Computed values

We ran RPBE ΔSCF on r²SCAN+rVV10 geometries on a C atom (bonded to 3 H and C; one of 2 alike) of intact adsorbed iPrOH on clean W(110) surface (at a coverage of 0.88/nm²) (remark: not checked against measurements; the hole is probably overscreened in this small cell) and found that its core-level C 1s binding-energy shift (relative to C bonded to 3 H and C in gaseous iPrOH, a mean over 2 such atoms, after adding the adsorbate-free surface's work function) is -0.50 eV. When a C atom (bonded to 3 H and C; one of 2 alike) of intact adsorbed iPrOH on clean Ge(100)-p(2×2) with buckled dimers (at a coverage of 0.78/nm²) is calculated with HSE06 ΔSCF on r²SCAN+rVV10 geometries (remark: not checked against measurements), the core-level C 1s binding-energy shift (relative to C bonded to 3 H and C in gaseous iPrOH, a mean over 2 such atoms) is -0.86 eV. When a C atom (in a molecule with no bond to the surface; bonded to H and 2 N; C-N 1.32 to 1.34 Å) of intact adsorbed 1,2,4-triazole on (OH + H)/Si(100)-(2×1) (one pair per dimer, all OH on one side of the row) (at a coverage of 0.85/nm²) is calculated with HSE06 ΔSCF on r²SCAN+rVV10 geometries (remark: not checked against measurements; the surface is metastable, as it has a lower form), the core-level C 1s binding-energy shift (relative to C bonded to H and 2 N in gaseous triazole, 1.32 and 1.34 Å from its heavy neighbours) is -1.31 eV. When a C atom (bonded to 2 C and N) of intact adsorbed aniline on bare β-Ga2O3 (010) surface (at a coverage of 0.73/nm²) is calculated with PBEsol ΔSCF on r²SCAN+rVV10 geometries (remark: not checked against measurements; the surface is metastable, as it has a lower form), the core-level C 1s binding-energy shift (relative to C bonded to N and 2 C in gaseous aniline) is 0.75 eV. When a C atom (in C9H21O3Ti; bonded to H, O and 2 C; one of 3 alike) of reacted Ti(OiPr)4 (split into C9H21O3Ti (on Mo and O) and C3H7O (on Mo)) on Mo(110), with half a layer of O in threefold hollows (2×1) (coverage 0.55 per nm²) is calculated with PBEsol ΔSCF on r²SCAN+rVV10 geometries (remark: not checked against measurements; other products may be lower), the core-level C 1s binding-energy shift (relative to C bonded to H, O and 2 C in gaseous Ti(OiPr)4, after adding the adsorbate-free surface's work function) is -0.57 eV. When a C atom (bonded to H and 2 C, and to Ta of the surface; C-C 1.47 to 1.57 Å, C-surface Ta 2.28 Å) of intact adsorbed MgCp2 on adsorbate-free cubic-phase TaN(100) with structural distortion (at a coverage of 0.65/nm²) is calculated with RPBE ΔSCF on r²SCAN+rVV10 geometries (remark: not checked against measurements; the thin slab distorts; the surface is metastable, as it has a lower form; partly dissociated, with a bond stretched by over 18%; the slab is probably too thin, so it may be 0.4 eV off), the core-level C 1s binding-energy shift (relative to C bonded to H, 2 C and Mg in gaseous MgCp2, after adding the adsorbate-free surface's work function) is -2.72 eV. When a C atom (bonded to 2 H, N and C; C-N 1.46 Å, C-C 1.53 Å; one of 3 alike) of intact adsorbed Hf(NEtMe)4 on bare β-Si3N4 (0001) surface (at a coverage of 0.67/nm²) is calculated with PBEsol ΔSCF on r²SCAN+rVV10 geometries (remark: not checked against measurements; the surface is metastable, as it has a lower form; partly dissociated, with a bond stretched by over 18%), the core-level C 1s binding-energy shift (relative to C bonded to 2 H, N and C in gaseous Hf(NEtMe)4) is 0.45 eV. We ran PBEsol ΔSCF on r²SCAN+rVV10 geometries on a C atom (in C8H8O2Ru; bonded to H, 2 C and Ru; C-C 1.41 to 1.45 Å, C-Ru 2.19 Å; one of 2 alike) of the adsorbed product of the step Ru(chd)(CO)3 → Ru(chd)(CO)2* + CO (chd = 1,3-cyclohexadiene) on hydroxylated α-Al2O3(0001), with 15.3 bridging OH per nm² (coverage 0.73 per nm²) (remark: not checked against measurements; the product may have lower forms) and found that its core-level C 1s binding-energy shift (relative to C bonded to H, 2 C and Ru in gaseous Ru(chd)(CO)3, C-C 1.43 to 1.51 Å, C-Ru 2.22 Å) is -0.93 eV. We ran r²SCAN ΔSCF on r²SCAN+rVV10 geometries on a C atom (bonded to H and 2 C, and to Si of the surface) of intact adsorbed pyrrole on bare Pnma-NiSi(010) (shortest cell edge along b) (at a coverage of 0.89/nm²) (remark: not checked against measurements; the thin slab distorts; the surface is metastable, as it has a lower form) and found that its core-level C 1s binding-energy shift (relative to C bonded to H and 2 C in gaseous pyrrole, after adding the adsorbate-free surface's work function) is -0.65 eV, its initial-state part of the C 1s shift (relative to C bonded to H and 2 C in gaseous pyrrole, after adding the adsorbate-free surface's work function) is 2.18 eV and its final-state (screening) part of the C 1s shift (relative to C bonded to H and 2 C in gaseous pyrrole, after adding the adsorbate-free surface's work function) is -2.83 eV. When a C atom (in a molecule with no bond to the surface; bonded to 3 H and C; one of 2 alike) of intact adsorbed SiHMe(OEt)2 on silanol-terminated SiO2 (α-cristobalite, (101) face) with 4.9 single ≡Si–OH sites per nm² (at a coverage of 0.61/nm²) is calculated with r²SCAN ΔSCF on r²SCAN+rVV10 geometries (remark: not checked against measurements), the core-level C 1s binding-energy shift (relative to C bonded to 3 H and C in gaseous SiHMe(OEt)2) is -0.08 eV, the initial-state part of the C 1s shift (relative to C bonded to 3 H and C in gaseous SiHMe(OEt)2) is 0.64 eV and the final-state (screening) part of the C 1s shift (relative to C bonded to 3 H and C in gaseous SiHMe(OEt)2) is -0.72 eV. We ran PBEsol ΔSCF on r²SCAN+rVV10 geometries on a C atom (in C4H10Al; bonded to 2 H, C and Al; one of 2 alike) of reacted AlEt3 (split into C4H11AlO (with OH from the slab, with no bond to the surface) and C2H5 (on Si)) on Si0.5Ge0.5(100) passivated with OH on the Si end and H on the Ge end of every dimer, switching sides from one dimer to the next in the row (at a coverage of 0.82/nm²) (remark: not checked against measurements; one random arrangement of the alloy; other products may be lower) and found that its core-level C 1s binding-energy shift (relative to C bonded to 2 H, C and Al in gaseous AlEt3) is -0.82 eV. We ran PBEsol ΔSCF on r²SCAN geometries on the Si-Cl pair (Si_C–Cl_C) in 4H-SiC (4H polytype, charge +1, on the C site with 4 Si at 1.88 to 1.90 Å and the C site with 4 Si at 1.89 Å, atom: C with 4 Si at 1.82 to 1.91 Å, 3.1 Å from the defect) (remark: such values missed their lab check) and found that its core-level C 1s binding-energy shift (relative to the same site in the perfect crystal) is 0.70 eV and its core-level C 1s binding-energy shift (relative to the mean over C's sites in the perfect crystal) is 0.68 eV.